Calculated properties

Compound, Space group, Functional, Result
Rh2CuInB, P4/mmm, r²SCAN, average net Bader charge per Rh atom -0.42 e; average net Bader charge per Cu atom 0.20 e; average net Bader charge per In atom 0.75 e; average net Bader charge per B atom -0.12 e
BaRuF6, R-3m, HSE06, calculated band gap 2.49 eV
santite (KB5O6(OH)4·2H2O), -, r2SCAN+rVV10, average QTAIM atomic volume of K 20.0 Å3; average QTAIM atomic volume of H 1.7 Å3; average QTAIM atomic volume of B 1.5 Å3; average QTAIM atomic volume of O 18.0 Å3
Na4CoRh3O8, R-3m, r2SCAN+U, mean atomic volume 10.4 A^3/atom